Computed values

When a magnesium substitutional on indium in SrScPt₂In in No. 119 (1/5 substitution) is calculated with r²SCAN, the density of states within about 0.4 eV of the Fermi energy is 0.599 states/eV per atom. We ran HSE on HfTi₃Al₂C₂ in No. 156 and found that its density of states within about 0.4 eV of the Fermi energy is 0.260 states/eV per atom. We ran r²SCAN+SOC on Ca₂RuIrO₆ in No. 12 and found that its density of states within about 0.4 eV of the Fermi energy is 0.346 states/eV per atom, its maximum spin magnetic moment on a single atom is 1.406 μ_B and its maximum absolute m_orb over all atomic sites is 0.153 μ_B. When a gold substitutional on tantalum (14-fold site) in Ta₂Se in No. 129 (1/16 substitution) is calculated with rVV10, the density of states within about 0.4 eV of the Fermi energy is 0.644 states/eV per atom. We ran GGA-PBEsol on Zn substituting for Ga in Sc4PdAu2Ga in R-3m (1 in 4) and found that its density of states within about 0.4 eV of the Fermi energy is 0.751 states/eV per atom. When a neutral missing platinum atom (site 3 of 5) in MnPt₁₄Pd in No. 123 (supercell of 32 atoms) is calculated with GGA-PBEsol, the density of states within about 0.4 eV of the Fermi energy is 1.334 states/eV per atom, the spin polarization P close to the Fermi level is 7.94 %, the net spin magnetisation per cell is 7.966 μ_B and the maximum spin magnetic moment on a single atom is 3.760 μ_B. When WRu2Ni in P4/mmm is calculated with r²SCAN, the density of states within about 0.4 eV of the Fermi energy is 0.641 states/eV per atom. When Cr substituting for Ti in rock-salt TiC in Fm-3m (1 in 16) is calculated with r²SCAN, the density of states within about 0.4 eV of the Fermi energy is 0.279 states/eV per atom.